* TaV$_2$ Laves phase (Fd-3m), substitutional Co impurity at the vanadium site, 1/16 substitution: DFT-HSE06 density of states N(E) averaged over approximately E$_F$ ± 0.4 eV 0.590 states/eV per atom
* Au4GeSb3 (Pm-3m), Ni substituting for Au (next to 6 Sb), 1 in 16: vdW-DF3-opt2 density of states N(E) averaged over approximately E$_F$ ± 0.4 eV 0.429 states/eV per atom
* Ba$_3$CaNi (R-3m): DFT (LDA) density of states N(E) averaged over approximately E$_F$ ± 0.4 eV 0.902 states/eV per atom
* ditantalum silicide (I4/mcm), substitutional Ir impurity at the Ta site, 1/16 substitution: DFT-PBEsol density of states N(E) averaged over approximately E$_F$ ± 0.4 eV 0.580 states/eV per atom
* ReMo<sub>4</sub>S<sub>5</sub>Se<sub>5</sub> (No. 1), Cl substitutional on Se (Cl<sub>Se</sub>) (site 4 of 5), sublattice concentration 1/10: DFT (LDA) (remark: doubtful: the cells may differ in a second way, such as a distortion that only some of them made, so their differences needn't come from the stated change) density of states N(E) averaged over approximately E$_F$ ± 0.4 eV 0.338 states/eV per atom, M$_{tot}$ per cell 0.004 μB, largest local spin magnetic moment μ$_{spin}$ 0.002 μB
* IrGe$_4$ (P3$_1$21), substitutional In impurity at the Ge site (site 2 of 3), 1/24 substitution: optB88-vdW density of states N(E) averaged over approximately E$_F$ ± 0.4 eV 0.264 states/eV per atom
* SrPdSi3 (Fmm2): DFT-PBEsol density of states N(E) averaged over approximately E$_F$ ± 0.4 eV 0.310 states/eV per atom
* MgSn$_2$HgTe$_4$ (P2/m): DFT-PBEsol density of states N(E) averaged over approximately E$_F$ ± 0.4 eV 0.310 states/eV per atom
* VIr2Te6 (C2/m): DFT-r2SCAN density of states N(E) averaged over approximately E$_F$ ± 0.4 eV 0.421 states/eV per atom, spin polarisation in the vicinity of the Fermi level 14.72 %, largest local spin magnetic moment μ$_{spin}$ 2.088 μB
* AlB2-type zirconium boride, substitutional Ru impurity at the Zr site, 1/8 substitution: DFT (LDA) density of states N(E) averaged over approximately E$_F$ ± 0.4 eV 0.240 states/eV per atom
* TiRu$_2$RhAl$_2$ (P4mm): DFT (LDA) density of states N(E) averaged over approximately E$_F$ ± 0.4 eV 0.404 states/eV per atom
* Y8AuGe5 (I-4): BEEF-vdW density of states N(E) averaged over approximately E$_F$ ± 0.4 eV 0.576 states/eV per atom